First-principles data

* amorphous Si<sub>3</sub>N<sub>4</sub> bearing 4.3 fluorine atoms and 4.3 NH groups per square nanometer, bis(ethylbenzene)molybdenum adsorbed, 1.16 nm² surface unit cell: transition-state theory on optB88-vdW//r2SCAN+rVV10 (remark: not checked against measurements; a structure isn't fully relaxed; crowded by its periodic images; one patch of a glass that a learned potential made; the slab has a lower form) k<sub>B</sub> T² d ln k<sub>des</sub>/dT for molecular desorption at 250 °C 1.09 eV, log10 of the rate coefficient for molecular desorption in s⁻¹ at 150 °C 4.9, log10 of the rate coefficient for molecular desorption in s⁻¹ at 250 °C 7.4, log10 of the rate coefficient for molecular desorption in s⁻¹ at 350 °C 9.1, log10 of the rate coefficient for molecular desorption in s⁻¹ at 450 °C 10.3
* bare cubic TaN(100), distorted, MoCl5 adsorbed on a full inhibitor layer of pyridine (bound by pyridine → C5H4N* + ½ H2; 5.2 per nm²), less one molecule per cell,, 1.54 nm² cell: transition-state theory on rev-vdW-DF2//r2SCAN+rVV10 (remark: not checked against measurements; each molecule is taken to wait as the bound ion; its electronic state is in doubt; the adsorbed precursor is ionized, so this holds only at about one per cell; the ideal slab's distortion is peculiar to this cell; with estimated vibrations) k<sub>B</sub> T² d ln k<sub>des</sub>/dT for molecular desorption at 400 °C 1.81 eV, log10 of the rate coefficient for molecular desorption in s⁻¹ at 250 °C -0.6, log10 of the rate coefficient for molecular desorption in s⁻¹ at 400 °C 3.3, log10 of the rate coefficient for molecular desorption in s⁻¹ at 550 °C 5.8
* bare Ru(0001), TiBr4 adsorbed on a full inhibitor layer of aniline (bound by aniline → C6H6N* + ½ H2; 1.9 per nm²), less one molecule per cell,, 1.57 nm² cell: transition-state theory on optB88-vdW//r2SCAN+rVV10 (remark: not checked against measurements; a better pose may have been missed; with estimated vibrations) k<sub>B</sub> T² d ln k<sub>des</sub>/dT for molecular desorption at 400 °C 1.17 eV, log10 of the rate coefficient for molecular desorption in s⁻¹ at 250 °C 6.2, log10 of the rate coefficient for molecular desorption in s⁻¹ at 400 °C 8.7, log10 of the rate coefficient for molecular desorption in s⁻¹ at 550 °C 10.3
* clean (111) surface of rhodium, tricarbonyl(trimethylenemethane)ruthenium adsorbed on a full inhibitor layer of aniline (bound by aniline → C6H6N* + ½ H2; 3.0 per nm²), less one molecule per cell,, 0.99 nm² surface unit cell: transition-state theory on optB88-vdW//r2SCAN+rVV10 (remark: not checked against measurements; its electronic state is in doubt; r2SCAN+rVV10's magnetism here may be an artefact; with estimated vibrations) k<sub>B</sub> T² d ln k<sub>des</sub>/dT for molecular desorption at 250 °C 0.75 eV, log10 of the rate coefficient for molecular desorption in s⁻¹ at 150 °C 8.7, log10 of the rate coefficient for molecular desorption in s⁻¹ at 250 °C 10.4, log10 of the rate coefficient for molecular desorption in s⁻¹ at 350 °C 11.5
* amorphous HfO<sub>2</sub> surface with an OH density of 6.7 nm⁻², (cyclopentadienyl)trimethoxohafnium adsorbed on a full inhibitor layer of (dimethylamino)trimethylsilane (bound by SiMe3(NMe2) + H* → SiC3H9* + C2H7N; 2.5 per nm²), less one molecule per cell,, 1.19 nm² surface unit cell: transition-state theory on HSE06-D3(BJ)//r2SCAN+rVV10 (remark: not checked against measurements; one patch of a glass that a learned potential made; with estimated vibrations) k<sub>B</sub> T² d ln k<sub>des</sub>/dT for molecular desorption at 250 °C 1.64 eV, log10 of the rate coefficient for molecular desorption in s⁻¹ at 150 °C 3.7, log10 of the rate coefficient for molecular desorption in s⁻¹ at 250 °C 7.5, log10 of the rate coefficient for molecular desorption in s⁻¹ at 350 °C 10.0
* Si<sub>0.5</sub>Ge<sub>0.5</sub>(100) with OH on each dimer's Si and H on its Ge, on alternate sides of the row, MoCl5 adsorbed on a full inhibitor layer of (dimethylamino)trimethylsilane (bound by SiMe3(NMe2) + H* → SiC3H9* + C2H7N; 3.3 per nm²), 1.22 nm² surface unit cell: transition-state theory on r2SCAN+rVV10 (remark: not checked against measurements; one random arrangement of the alloy; with estimated vibrations) k<sub>B</sub> T² d ln k<sub>des</sub>/dT for molecular desorption at 400 °C 0.60 eV, log10 of the frequency factor for molecular desorption in s⁻¹ at 400 °C 16.5, log10 of the rate coefficient for molecular desorption in s⁻¹ at 250 °C 10.7, log10 of the rate coefficient for molecular desorption in s⁻¹ at 400 °C 12.0, log10 of the rate coefficient for molecular desorption in s⁻¹ at 550 °C 12.8
* O-precovered Mo(110) (θ = 0.5 ML, threefold hollows, 2×1 structure), MoF6 adsorbed, 1.12 nm² surface unit cell: transition-state theory on r2SCAN+rVV10 (remark: not checked against measurements; includes a rearrangement of the surface) k<sub>B</sub> T² d ln k<sub>des</sub>/dT for molecular desorption at 250 °C 2.24 eV, log10 of the frequency factor for molecular desorption in s⁻¹ at 250 °C 16.1, log10 of the rate coefficient for molecular desorption in s⁻¹ at 150 °C -10.6, log10 of the rate coefficient for molecular desorption in s⁻¹ at 250 °C -5.5, log10 of the rate coefficient for molecular desorption in s⁻¹ at 350 °C -2.0, log10 of the rate coefficient for molecular desorption in s⁻¹ at 450 °C 0.4
* clean (110) surface of tungsten, dimethylbis(methylcyclopentadienyl)hafnium adsorbed on a full inhibitor layer of bis(dimethylamino)dimethylsilane (bound by SiMe2(NMe2)2 → SiC4H12N* + C2H6N*; 1.3 per nm²), 1.48 nm² surface unit cell: transition-state theory on optB88-vdW//r2SCAN+rVV10 (remark: not checked against measurements; with estimated vibrations) k<sub>B</sub> T² d ln k<sub>des</sub>/dT for molecular desorption at 250 °C 0.72 eV, log10 of the rate coefficient for molecular desorption in s⁻¹ at 150 °C 9.7, log10 of the rate coefficient for molecular desorption in s⁻¹ at 250 °C 11.4, log10 of the rate coefficient for molecular desorption in s⁻¹ at 350 °C 12.5
* clean (111) surface of copper, HfCl4 adsorbed on a full inhibitor layer of butylsilane (bound by SiH3(nBu) → SiC4H11* + ½ H2; 6.1 per nm²), less one molecule per cell,, 1.48 nm² surface unit cell: transition-state theory on r2SCAN+rVV10 (remark: not checked against measurements; with estimated vibrations) k<sub>B</sub> T² d ln k<sub>des</sub>/dT for molecular desorption at 250 °C 0.36 eV, log10 of the frequency factor for molecular desorption in s⁻¹ at 250 °C 16.5, log10 of the rate coefficient for molecular desorption in s⁻¹ at 150 °C 12.1, log10 of the rate coefficient for molecular desorption in s⁻¹ at 250 °C 13.0
* amorphous Al<sub>2</sub>O<sub>3</sub> surface with an OH density of 7.2 nm⁻², diethylzinc adsorbed on a full inhibitor layer of (dimethylamino)trimethylsilane (bound by SiMe3(NMe2) + H* → SiC3H9* + C2H7N; 2.7 per nm²), 1.11 nm² surface unit cell: transition-state theory on rev-vdW-DF2//r2SCAN+rVV10 (remark: not checked against measurements; one patch of a glass that a learned potential made; the slab has a lower form; with estimated vibrations) k<sub>B</sub> T² d ln k<sub>des</sub>/dT for molecular desorption at 250 °C 0.51 eV, log10 of the rate coefficient for molecular desorption in s⁻¹ at 150 °C 10.9, log10 of the rate coefficient for molecular desorption in s⁻¹ at 250 °C 12.1, log10 of the rate coefficient for molecular desorption in s⁻¹ at 350 °C 12.9
* clean (111) surface of platinum, HfCl4 adsorbed on a full inhibitor layer of butylphosphonic acid (bound by BuPO3H2 → PC4H10O3* + ½ H2; 4.8 per nm²), 1.67 nm² surface unit cell: transition-state theory on rev-vdW-DF2//r2SCAN+rVV10 (remark: not checked against measurements; with estimated vibrations) k<sub>B</sub> T² d ln k<sub>des</sub>/dT for molecular desorption at 250 °C 0.65 eV, log10 of the rate coefficient for molecular desorption in s⁻¹ at 150 °C 9.4, log10 of the rate coefficient for molecular desorption in s⁻¹ at 250 °C 10.9, log10 of the rate coefficient for molecular desorption in s⁻¹ at 350 °C 11.9
* model SiOCH: methylated a-SiO<sub>2</sub>, 2.8 Si-CH<sub>3</sub> nm⁻², 1.4 OH nm⁻², tris(tert-butoxy)(hydroxy)silane adsorbed on a full inhibitor layer of (dimethylamino)trimethylsilane (bound by SiMe3(NMe2) + H* → SiC3H9* + C2H7N; 0.7 per nm²), 1.45 nm² surface unit cell: transition-state theory on r2SCAN+rVV10 (remark: not checked against measurements; one patch of a glass that a learned potential made; the slab may have a lower form; with estimated vibrations) k<sub>B</sub> T² d ln k<sub>des</sub>/dT for molecular desorption at 250 °C 0.82 eV, log10 of the frequency factor for molecular desorption in s⁻¹ at 250 °C 19.7, log10 of the rate coefficient for molecular desorption in s⁻¹ at 150 °C 9.8, log10 of the rate coefficient for molecular desorption in s⁻¹ at 250 °C 11.7, log10 of the rate coefficient for molecular desorption in s⁻¹ at 350 °C 13.0
* pristine C54-TiSi<sub>2</sub>(001), MoO2Cl2 adsorbed on a full inhibitor layer of bis(dimethylamino)dimethylsilane (bound by SiMe2(NMe2)2 → SiC4H12N* + C2H6N*; 1.3 per nm²), 1.57 nm² surface unit cell: transition-state theory on r2SCAN+rVV10 (remark: not checked against measurements; the slab has a lower form; with estimated vibrations) k<sub>B</sub> T² d ln k<sub>des</sub>/dT for molecular desorption at 400 °C 4.85 eV, log10 of the frequency factor for molecular desorption in s⁻¹ at 400 °C 17.9, log10 of the rate coefficient for molecular desorption in s⁻¹ at 250 °C -28.9, log10 of the rate coefficient for molecular desorption in s⁻¹ at 400 °C -18.4, log10 of the rate coefficient for molecular desorption in s⁻¹ at 550 °C -11.8
* monoclinic ZrO<sub>2</sub>(-111), hydroxylated (4.5 bridging OH per nm²), MoCl5 adsorbed on a full inhibitor layer of trimethoxy(propyl)silane (bound by Si(nPr)(OMe)3 + H* → SiC5H13O2* + CH4O; 2.3 per nm²), less one molecule per cell,, 1.33 nm² surface unit cell: transition-state theory on optB88-vdW//r2SCAN+rVV10 (remark: not checked against measurements; with estimated vibrations) k<sub>B</sub> T² d ln k<sub>des</sub>/dT for molecular desorption at 400 °C 1.47 eV, log10 of the rate coefficient for molecular desorption in s⁻¹ at 250 °C 3.6, log10 of the rate coefficient for molecular desorption in s⁻¹ at 400 °C 6.8, log10 of the rate coefficient for molecular desorption in s⁻¹ at 550 °C 8.7
* amorphous MoO<sub>3</sub> surface bearing 4.1 OH groups per square nanometer, a model of the native oxide on Mo metal, tricarbonyl(trimethylenemethane)ruthenium adsorbed on a full inhibitor layer of aniline (bound by aniline + OH* → C6H6N* + H2O; 2.7 per nm²), 1.46 nm² surface unit cell: transition-state theory on r2SCAN+rVV10 (remark: not checked against measurements; one patch of a glass that a learned potential made; with estimated vibrations) k<sub>B</sub> T² d ln k<sub>des</sub>/dT for molecular desorption at 250 °C 0.66 eV, log10 of the frequency factor for molecular desorption in s⁻¹ at 250 °C 17.6, log10 of the rate coefficient for molecular desorption in s⁻¹ at 150 °C 9.6, log10 of the rate coefficient for molecular desorption in s⁻¹ at 250 °C 11.2, log10 of the rate coefficient for molecular desorption in s⁻¹ at 350 °C 12.2
* bare TiN(100), bis(ethylcyclopentadienyl)ruthenium adsorbed on a full inhibitor layer of diethyl sulfide (bound by Et2S → C2H5S* + C2H5*; 2.2 per nm²), less one molecule per cell,, 1.78 nm² cell: transition-state theory on optB88-vdW//r2SCAN+rVV10 (remark: not checked against measurements; with estimated vibrations) k<sub>B</sub> T² d ln k<sub>des</sub>/dT for molecular desorption at 250 °C 1.22 eV, log10 of the rate coefficient for molecular desorption in s⁻¹ at 150 °C 3.6, log10 of the rate coefficient for molecular desorption in s⁻¹ at 250 °C 6.4, log10 of the rate coefficient for molecular desorption in s⁻¹ at 350 °C 8.3
* native cobalt oxide, modelled as wurtzite CoO(0001) with 5.7 bridging OH/nm², bis(ethylcyclopentadienyl)ruthenium adsorbed on a full inhibitor layer of (dimethylamino)trimethylsilane (bound by SiMe3(NMe2) + H* → SiC3H9* + C2H7N; 2.8 per nm²), less one molecule per cell,, 1.40 nm² surface unit cell: transition-state theory on r2SCAN+rVV10 (remark: not checked against measurements; with estimated vibrations) k<sub>B</sub> T² d ln k<sub>des</sub>/dT for molecular desorption at 250 °C 0.91 eV, log10 of the frequency factor for molecular desorption in s⁻¹ at 250 °C 18.2, log10 of the rate coefficient for molecular desorption in s⁻¹ at 150 °C 7.4, log10 of the rate coefficient for molecular desorption in s⁻¹ at 250 °C 9.5, log10 of the rate coefficient for molecular desorption in s⁻¹ at 350 °C 10.9
* Si(110):H with one Si–H bond per top-layer atom, RuO4 adsorbed, 1.25 nm² surface unit cell: transition-state theory on r2SCAN+rVV10 (remark: not checked against measurements; a lower, reacted state exists; an electron probably moves on adsorption) k<sub>B</sub> T² d ln k<sub>des</sub>/dT for molecular desorption at 250 °C 0.24 eV, log10 of the frequency factor for molecular desorption in s⁻¹ at 250 °C 14.9, log10 of the rate coefficient for molecular desorption in s⁻¹ at 150 °C 12.0, log10 of the rate coefficient for molecular desorption in s⁻¹ at 250 °C 12.5, log10 of the rate coefficient for molecular desorption in s⁻¹ at 350 °C 12.9, log10 of the rate coefficient for molecular desorption in s⁻¹ at 450 °C 13.1
* amorphous Ta2O5 with 4.7 OH per nm², carrying the product of O-H* + Ru(acac)3 → O-Ru(acac)2* + Hacac, H2 adsorbed, 1.27 nm² cell: transition-state theory on HSE06-D3(BJ)//r2SCAN+rVV10 (remark: not checked against measurements; a structure isn't fully relaxed; one patch of a glass that a learned potential made; the slab has a lower form) k<sub>B</sub> T² d ln k<sub>des</sub>/dT for molecular desorption at 250 °C 0.62 eV, log10 of the rate coefficient for molecular desorption in s⁻¹ at 150 °C 7.8, log10 of the rate coefficient for molecular desorption in s⁻¹ at 250 °C 9.2, log10 of the rate coefficient for molecular desorption in s⁻¹ at 350 °C 10.2, log10 of the rate coefficient for molecular desorption in s⁻¹ at 450 °C 10.9
* clean (110) surface of RuO<sub>2</sub>, HfCl4 adsorbed on a full inhibitor layer of aniline (bound by aniline → C6H6N* + H*; 1.7 per nm²), 1.18 nm² surface unit cell: transition-state theory on optB88-vdW//r2SCAN+rVV10 (remark: not checked against measurements; its electronic state is in doubt; r2SCAN+rVV10's magnetism here may be an artefact; with estimated vibrations) k<sub>B</sub> T² d ln k<sub>des</sub>/dT for molecular desorption at 250 °C 2.78 eV, log10 of the rate coefficient for molecular desorption in s⁻¹ at 150 °C -14.9, log10 of the rate coefficient for molecular desorption in s⁻¹ at 250 °C -8.5, log10 of the rate coefficient for molecular desorption in s⁻¹ at 350 °C -4.2
* clean (0001) surface of cobalt, dicarbonyl(cyclopentadienyl)cobalt adsorbed on a full inhibitor layer of acetylacetone (enol) (bound by Hacac → C5H7O2* + ½ H2; 2.7 per nm²), 1.47 nm² surface unit cell: transition-state theory on r2SCAN+rVV10 (remark: not checked against measurements; with estimated vibrations) k<sub>B</sub> T² d ln k<sub>des</sub>/dT for molecular desorption at 250 °C 0.45 eV, log10 of the frequency factor for molecular desorption in s⁻¹ at 250 °C 17.2, log10 of the rate coefficient for molecular desorption in s⁻¹ at 150 °C 11.7, log10 of the rate coefficient for molecular desorption in s⁻¹ at 250 °C 12.8
* hydroxylated (0001) face of hexagonal La<sub>2</sub>O<sub>3</sub> at an areal OH density of 10.0 nm⁻², tricarbonyl(trimethylenemethane)ruthenium adsorbed, 1.20 nm² surface unit cell: transition-state theory on ωB97M-V//r2SCAN+rVV10 (remark: not checked against measurements; includes a rearrangement of the surface; the slab has a lower form; the surface has many forms, and lower ones may exist) k<sub>B</sub> T² d ln k<sub>des</sub>/dT for molecular desorption at 250 °C 0.64 eV, log10 of the rate coefficient for molecular desorption in s⁻¹ at 150 °C 9.5, log10 of the rate coefficient for molecular desorption in s⁻¹ at 250 °C 10.9, log10 of the rate coefficient for molecular desorption in s⁻¹ at 350 °C 11.9, log10 of the rate coefficient for molecular desorption in s⁻¹ at 450 °C 12.6